With HSE06, we obtain for B5N2SbPAs [Cm] (remark: doubtful: the cell and its end members may not have kept one structure) an energy of mixing ΔE_mix (reference states: B5N2P2As and B5N2Sb2As, both in space group Cm) of 16.12 meV atom⁻¹.